Calculated properties

- Bi<sub>2</sub>AuY (#123): vdW-DF3-opt1 DOS near E<sub>F</sub> (about ±0.4 eV) 0.490 states/eV per atom
- Ba2MgZn3Ga4 (P-4m2), neutral Zn vacancy (5-fold site), 30-atom cell: LDA DOS near E<sub>F</sub> (about ±0.4 eV) 0.541 states/eV per atom
- AlPt<sub>5</sub> (#12), Cu<sub>Pt</sub> (site 2 of 3), 1 out of 30: PBEsol DOS near E<sub>F</sub> (about ±0.4 eV) 0.756 states/eV per atom
- Mn7As4 (P-6m2): PBEsol DOS near E<sub>F</sub> (about ±0.4 eV) 0.767 states/eV per atom, spin polarization near E<sub>F</sub> -24.62 %, maximum spin magnetic moment on a single atom 3.537 μ_B